First-principles data

Formula & Symmetry & Functional & Direct-transition absorption onset at α = 1 × 10⁴ cm⁻¹ [eV] & Calculated optical absorption onset relative to Eg [eV] & Direct-transition absorption onset at α = 10 × 10⁴ cm⁻¹ [eV] & Direct-transition absorption coefficient α(589 nm) [per μm] & Ideal solar cell efficiency for a 0.5 μm thick absorber with direct absorption only [%] \\
\hline
gallium tantalum oxide GaTaO4 & #60 & r2SCAN shifted to the HSE06 gap & 5.11 & 0.45 & 5.36 & 0.00 & 0.0 \\